Simulation summary

Tl2PaU2S6 (#12); r²SCAN+rVV10; spacing between the uppermost valence band and the next one of like spin 0.02 eV
CaIrCl6 (C2/m); r²SCAN+rVV10; spacing between the uppermost valence band and the next one of like spin 0.06 eV